DFT results

[transition-state theory with Eckart tunneling on r2SCAN-D4//ωB97X-D3(BJ)] gas-phase protolysis Ir(C2H4)2Cp + N2H4 → Ir(NH2NH)(C2H4)2 + CpH (remark: the same calculation in ωB97M-V missed its lab check on rates): log10 of the bimolecular rate constant in cm³/(molecule·s) at 100 °C (high-pressure limit) = -30.1, log10 of the bimolecular rate constant in cm³/(molecule·s) at 200 °C (high-pressure limit) = -26.9, log10 of the bimolecular rate constant in cm³/(molecule·s) at 300 °C (high-pressure limit) = -24.8, log10 of the bimolecular rate constant in cm³/(molecule·s) at 400 °C (high-pressure limit) = -23.3
[transition-state theory with Eckart tunneling on ωB97M-V//ωB97X-D3(BJ)] gas-phase protolysis Pt(acac)2 + HCOOH → Pt(HCOO)(acac) + Hacac, Hacac: acetylacetone (enol), acac: acetylacetonate (remark: this method missed its lab check on rates; part of the path wasn't followed, so the barrier may be higher): log10 of the bimolecular rate constant in cm³/(molecule·s) at 100 °C (high-pressure limit) = -19.8, log10 of the bimolecular rate constant in cm³/(molecule·s) at 200 °C (high-pressure limit) = -18.6, log10 of the bimolecular rate constant in cm³/(molecule·s) at 300 °C (high-pressure limit) = -17.8, log10 of the bimolecular rate constant in cm³/(molecule·s) at 400 °C (high-pressure limit) = -17.2
[transition-state theory with Eckart tunneling on ωB97M-V//ωB97X-D3(BJ)] the gas-phase protolysis AlF3 + HCOOH → Al(HCOO)F2 + HF (remark: this method missed its lab check on rates; overstated, as the saddle lies below the reactants; the pair may be trapped as a complex): log10 of the bimolecular rate constant in cm³/(molecule·s) at 100 °C (high-pressure limit) = -9.4, log10 of the bimolecular rate constant in cm³/(molecule·s) at 200 °C (high-pressure limit) = -9.5, log10 of the bimolecular rate constant in cm³/(molecule·s) at 300 °C (high-pressure limit) = -9.9, log10 of the bimolecular rate constant in cm³/(molecule·s) at 400 °C (high-pressure limit) = -10.4
[transition-state theory with Eckart tunneling on CCSD(T)//ωB97X-D3(BJ)] ligand redistribution TiF4(g) + SiH(CH3)3(g) → TiHF3(g) + SiF(CH3)3(g) (remark: not checked against measurements; its basis overbinds saddles with such heavy atoms, so the barrier is probably too low): log10 of the bimolecular rate constant in cm³/(molecule·s) at 100 °C (high-pressure limit) = -26.5, log10 of the bimolecular rate constant in cm³/(molecule·s) at 200 °C (high-pressure limit) = -23.9, log10 of the bimolecular rate constant in cm³/(molecule·s) at 300 °C (high-pressure limit) = -22.1, log10 of the bimolecular rate constant in cm³/(molecule·s) at 400 °C (high-pressure limit) = -20.9
[transition-state theory with Eckart tunneling on PBE0-D3(BJ)//ωB97X-D3(BJ)] gas-phase protolysis Mo(CH2CHCH2)Cp(CO)2 + HCOOH → Mo(CH2CHCH2)(HCOO)(CO)2 + CpH (remark: the same calculation in ωB97M-V missed its lab check on rates; part of the path wasn't followed, so the barrier may be higher): log10 of the bimolecular rate constant in cm³/(molecule·s) at 100 °C (high-pressure limit) = -35.4, log10 of the bimolecular rate constant in cm³/(molecule·s) at 200 °C (high-pressure limit) = -31.1, log10 of the bimolecular rate constant in cm³/(molecule·s) at 300 °C (high-pressure limit) = -28.3, log10 of the bimolecular rate constant in cm³/(molecule·s) at 400 °C (high-pressure limit) = -26.3
[transition-state theory with Eckart tunneling on r2SCAN-D4//ωB97X-D3(BJ)] reaction of ZrF4 with HCOOH to form Zr(HCOO)F3 and HF in the gas phase (remark: the same calculation in ωB97M-V missed its lab check on rates; overstated, as the saddle lies below the reactants): log10 of the bimolecular rate constant in cm³/(molecule·s) at 100 °C (high-pressure limit) = -12.6, log10 of the bimolecular rate constant in cm³/(molecule·s) at 200 °C (high-pressure limit) = -12.7, log10 of the bimolecular rate constant in cm³/(molecule·s) at 300 °C (high-pressure limit) = -12.8, log10 of the bimolecular rate constant in cm³/(molecule·s) at 400 °C (high-pressure limit) = -12.9
[transition-state theory with Eckart tunneling on PBE0-D3(BJ)//ωB97X-D3(BJ)] the gas-phase ligand exchange RhF6 + AlCl3 → RhClF5 + AlCl2F (remark: not checked against measurements; in ωB97M-V at 300 °C it's limited by collisions, so only an upper bound; a lower saddle may exist; overstated, as the saddle lies below the reactants; the pair may be trapped as a complex): log10 of the bimolecular rate constant in cm³/(molecule·s) at 100 °C (high-pressure limit) = -9.6, log10 of the bimolecular rate constant in cm³/(molecule·s) at 200 °C (high-pressure limit) = -9.6, log10 of the bimolecular rate constant in cm³/(molecule·s) at 300 °C (high-pressure limit) = -9.5, log10 of the bimolecular rate constant in cm³/(molecule·s) at 400 °C (high-pressure limit) = -9.5
[transition-state theory with Eckart tunneling on r2SCAN-D4//ωB97X-D3(BJ)] gas-phase reaction WF6 + cyclo[NHSiH2NHSiH2] → W(cyclo[NSiH2NHSiH2])F5 + HF, second reactant: a molecular model of a silazane ring of two Si; surface modeled: silicon nitride (remark: not checked against measurements; a structure keeps a stray imaginary mode): log10 of the bimolecular rate constant in cm³/(molecule·s) at 100 °C (high-pressure limit) = -25.8, log10 of the bimolecular rate constant in cm³/(molecule·s) at 200 °C (high-pressure limit) = -23.5, log10 of the bimolecular rate constant in cm³/(molecule·s) at 300 °C (high-pressure limit) = -21.9, log10 of the bimolecular rate constant in cm³/(molecule·s) at 400 °C (high-pressure limit) = -20.8
[transition-state theory with Eckart tunneling on r2SCAN-D4//ωB97X-D3(BJ)] ligand redistribution SiH3N(CH3)2(g) + SiCl4(g) → SiH2ClN(CH3)2(g) + SiHCl3(g) (remark: not checked against measurements): log10 of the bimolecular rate constant in cm³/(molecule·s) at 100 °C (high-pressure limit) = -33.4, log10 of the bimolecular rate constant in cm³/(molecule·s) at 200 °C (high-pressure limit) = -29.5, log10 of the bimolecular rate constant in cm³/(molecule·s) at 300 °C (high-pressure limit) = -27.0, log10 of the bimolecular rate constant in cm³/(molecule·s) at 400 °C (high-pressure limit) = -25.3
[transition-state theory with Eckart tunneling on PW6B95-D3(BJ)//ωB97X-D3(BJ)] gas-phase reaction HCl + SiF(OSiH3)3 → HF + SiCl(OSiH3)3, second reactant: a molecular model of a fluoride; surface modeled: silica (remark: not checked against measurements): log10 of the bimolecular rate constant in cm³/(molecule·s) at 100 °C (high-pressure limit) = -36.4, log10 of the bimolecular rate constant in cm³/(molecule·s) at 200 °C (high-pressure limit) = -31.6, log10 of the bimolecular rate constant in cm³/(molecule·s) at 300 °C (high-pressure limit) = -28.4, log10 of the bimolecular rate constant in cm³/(molecule·s) at 400 °C (high-pressure limit) = -26.1
[transition-state theory with Eckart tunneling on ωB97M-V//ωB97X-D3(BJ)] gas-phase reaction WCl5 + cyclo[NHSiH2NHSiH2] → W(cyclo[NSiH2NHSiH2])Cl4 + HCl, second reactant: a molecular model of a silazane ring of two Si; surface modeled: silicon nitride (remark: not checked against measurements; a structure keeps a stray imaginary mode; overstated, as the saddle lies below the reactants; strong spin-orbit coupling is left out): log10 of the bimolecular rate constant in cm³/(molecule·s) at 100 °C (high-pressure limit) = -13.3, log10 of the bimolecular rate constant in cm³/(molecule·s) at 200 °C (high-pressure limit) = -13.7, log10 of the bimolecular rate constant in cm³/(molecule·s) at 300 °C (high-pressure limit) = -13.9, log10 of the bimolecular rate constant in cm³/(molecule·s) at 400 °C (high-pressure limit) = -14.0
[transition-state theory with Eckart tunneling on PBE0-D3(BJ)//ωB97X-D3(BJ)] the gas-phase reaction Si(CH3)3(NHSi(CH3)3) + HOSiH2OSiH2OH → Si(CH3)3(OSiH2OSiH2OH) + Si(CH3)3(NH2), path: proton relay through the neighboring OH; second reactant: a molecular model of a pair of neighbouring silanols; surface modeled: silica (remark: not checked against measurements; the direct proton transfer may be lower; part of the path wasn't followed, so the barrier may be higher): log10 of the bimolecular rate constant in cm³/(molecule·s) at 100 °C (high-pressure limit) = -25.9, log10 of the bimolecular rate constant in cm³/(molecule·s) at 200 °C (high-pressure limit) = -24.3, log10 of the bimolecular rate constant in cm³/(molecule·s) at 300 °C (high-pressure limit) = -23.3, log10 of the bimolecular rate constant in cm³/(molecule·s) at 400 °C (high-pressure limit) = -22.5
[transition-state theory with Eckart tunneling on ωB97M-V//ωB97X-D3(BJ)] the gas-phase ligand exchange Cu(acac)2 + AlH3 → CuH(acac) + AlH2(acac), acac: acetylacetonate (remark: not checked against measurements; in ωB97M-V at 300 °C it's limited by collisions, so only an upper bound; a far lower saddle may exist; overstated, as the saddle lies below the reactants): log10 of the bimolecular rate constant in cm³/(molecule·s) at 100 °C (high-pressure limit) = -9.4, log10 of the bimolecular rate constant in cm³/(molecule·s) at 200 °C (high-pressure limit) = -9.3, log10 of the bimolecular rate constant in cm³/(molecule·s) at 300 °C (high-pressure limit) = -9.3, log10 of the bimolecular rate constant in cm³/(molecule·s) at 400 °C (high-pressure limit) = -9.2
[transition-state theory with Eckart tunneling on PW6B95-D3(BJ)//ωB97X-D3(BJ)] gas-phase abstraction Ni(EtCp)2 + H → Ni(cyclo[C(CH2CH2)CHCHCHCH])(EtCp) + H2 (remark: not checked against measurements; spin-contaminated; part of the path wasn't followed, so the barrier may be higher): log10 of the bimolecular rate constant in cm³/(molecule·s) at 100 °C (high-pressure limit) = -15.5, log10 of the bimolecular rate constant in cm³/(molecule·s) at 200 °C (high-pressure limit) = -14.7, log10 of the bimolecular rate constant in cm³/(molecule·s) at 300 °C (high-pressure limit) = -14.0, log10 of the bimolecular rate constant in cm³/(molecule·s) at 400 °C (high-pressure limit) = -13.5
[transition-state theory with Eckart tunneling on r2SCAN-D4//ωB97X-D3(BJ)] gas-phase reaction CH3CH2OH + SiH(OSiH3)3 → H2 + Si(OSiH3)3(OCH2CH3), second reactant: a molecular model of a hydride; surface modeled: silica (remark: not checked against measurements): log10 of the bimolecular rate constant in cm³/(molecule·s) at 100 °C (high-pressure limit) = -28.9, log10 of the bimolecular rate constant in cm³/(molecule·s) at 200 °C (high-pressure limit) = -26.1, log10 of the bimolecular rate constant in cm³/(molecule·s) at 300 °C (high-pressure limit) = -24.2, log10 of the bimolecular rate constant in cm³/(molecule·s) at 400 °C (high-pressure limit) = -22.9
[transition-state theory with Eckart tunneling on ωB97M-V//ωB97X-D3(BJ)] gas-phase reaction HfCpCl3 + SiH3NHSiH3 → Hf(N(SiH3)2)Cl3 + CpH, second reactant: a molecular model of an imide bridge; surface modeled: silicon nitride (remark: not checked against measurements; another of the model's groups binds in the highest saddle, which may lie too low): log10 of the bimolecular rate constant in cm³/(molecule·s) at 100 °C (high-pressure limit) = -33.8, log10 of the bimolecular rate constant in cm³/(molecule·s) at 200 °C (high-pressure limit) = -30.2, log10 of the bimolecular rate constant in cm³/(molecule·s) at 300 °C (high-pressure limit) = -27.8, log10 of the bimolecular rate constant in cm³/(molecule·s) at 400 °C (high-pressure limit) = -26.1
[transition-state theory with Eckart tunneling on CCSD(T)//ωB97X-D3(BJ)] ligand redistribution SiF4(g) + AlH(CH3)2(g) → SiHF3(g) + Al(CH3)2F(g) (remark: not checked against measurements; overstated, as the saddle lies below the reactants): log10 of the bimolecular rate constant in cm³/(molecule·s) at 100 °C (high-pressure limit) = -13.4, log10 of the bimolecular rate constant in cm³/(molecule·s) at 200 °C (high-pressure limit) = -13.6, log10 of the bimolecular rate constant in cm³/(molecule·s) at 300 °C (high-pressure limit) = -13.8, log10 of the bimolecular rate constant in cm³/(molecule·s) at 400 °C (high-pressure limit) = -13.8
[transition-state theory with Eckart tunneling on r2SCAN-D4//ωB97X-D3(BJ)] the gas-phase protolysis InCp + HCOOH → In(HCOO) + CpH (remark: the same calculation in ωB97M-V missed its lab check on rates): log10 of the bimolecular rate constant in cm³/(molecule·s) at 100 °C (high-pressure limit) = -17.5, log10 of the bimolecular rate constant in cm³/(molecule·s) at 200 °C (high-pressure limit) = -16.8, log10 of the bimolecular rate constant in cm³/(molecule·s) at 300 °C (high-pressure limit) = -16.3, log10 of the bimolecular rate constant in cm³/(molecule·s) at 400 °C (high-pressure limit) = -15.9
[transition-state theory with Eckart tunneling on r2SCAN-D4//ωB97X-D3(BJ)] reaction of Ir(CH2CHCH2)(CO)3 with HCl to form IrCl(CO)3 and CH3CHCH2 in the gas phase (remark: the same calculation in ωB97M-V missed its lab check on rates; part of the path wasn't followed, so the barrier may be higher): log10 of the bimolecular rate constant in cm³/(molecule·s) at 100 °C (high-pressure limit) = -15.7, log10 of the bimolecular rate constant in cm³/(molecule·s) at 200 °C (high-pressure limit) = -15.2, log10 of the bimolecular rate constant in cm³/(molecule·s) at 300 °C (high-pressure limit) = -14.8, log10 of the bimolecular rate constant in cm³/(molecule·s) at 400 °C (high-pressure limit) = -14.5
[transition-state theory with Eckart tunneling on ωB97M-V//ωB97X-D3(BJ)] gas-phase reaction C6H5NH2 + cyclo[CH2SiH2CH2SiH2] → C6H5NHSiH2CH2SiH2CH3, second reactant: a molecular model of a carbosilane ring of two Si; surface modeled: a low-k organosilicate (remark: not checked against measurements): log10 of the bimolecular rate constant in cm³/(molecule·s) at 100 °C (high-pressure limit) = -34.5, log10 of the bimolecular rate constant in cm³/(molecule·s) at 200 °C (high-pressure limit) = -30.5, log10 of the bimolecular rate constant in cm³/(molecule·s) at 300 °C (high-pressure limit) = -27.8, log10 of the bimolecular rate constant in cm³/(molecule·s) at 400 °C (high-pressure limit) = -25.9
[transition-state theory with Eckart tunneling on ωB97M-V//ωB97X-D3(BJ)] gas-phase conversion of SiH(CH3)3 to CH3Si(CH3)2SiH3 via silylation by Si2H6 with release of SiH4 (remark: not checked against measurements): log10 of the bimolecular rate constant in cm³/(molecule·s) at 100 °C (high-pressure limit) = -52.2, log10 of the bimolecular rate constant in cm³/(molecule·s) at 200 °C (high-pressure limit) = -44.3, log10 of the bimolecular rate constant in cm³/(molecule·s) at 300 °C (high-pressure limit) = -39.0, log10 of the bimolecular rate constant in cm³/(molecule·s) at 400 °C (high-pressure limit) = -35.4
[transition-state theory with Eckart tunneling on CCSD(T)//ωB97X-D3(BJ)] the gas-phase abstraction BCl3 + SiCl3 → BCl2 + SiCl4 (remark: this method's rates of abstraction were about tenfold off measurements): log10 of the bimolecular rate constant in cm³/(molecule·s) at 100 °C (high-pressure limit) = -24.0, log10 of the bimolecular rate constant in cm³/(molecule·s) at 200 °C (high-pressure limit) = -22.1, log10 of the bimolecular rate constant in cm³/(molecule·s) at 300 °C (high-pressure limit) = -20.7, log10 of the bimolecular rate constant in cm³/(molecule·s) at 400 °C (high-pressure limit) = -19.8
[transition-state theory with Eckart tunneling on ωB97M-V//ωB97X-D3(BJ)] ligand redistribution AlH(CH3)2(g) + SiH2I2(g) → AlH(CH3)I(g) + SiH2ICH3(g) (remark: not checked against measurements): log10 of the bimolecular rate constant in cm³/(molecule·s) at 100 °C (high-pressure limit) = -26.6, log10 of the bimolecular rate constant in cm³/(molecule·s) at 200 °C (high-pressure limit) = -24.2, log10 of the bimolecular rate constant in cm³/(molecule·s) at 300 °C (high-pressure limit) = -22.6, log10 of the bimolecular rate constant in cm³/(molecule·s) at 400 °C (high-pressure limit) = -21.5
[transition-state theory with Eckart tunneling on ωB97M-V//ωB97X-D3(BJ)] formation of BBr2SiBrCl2 from BBr3 and SiCl2 via gas-phase insertion (remark: this method missed its lab check on rates; overstated, as the saddle lies below the reactants; may be far slower at low pressure): log10 of the bimolecular rate constant in cm³/(molecule·s) at 100 °C (high-pressure limit) = -14.3, log10 of the bimolecular rate constant in cm³/(molecule·s) at 200 °C (high-pressure limit) = -14.3, log10 of the bimolecular rate constant in cm³/(molecule·s) at 300 °C (high-pressure limit) = -14.4, log10 of the bimolecular rate constant in cm³/(molecule·s) at 400 °C (high-pressure limit) = -14.4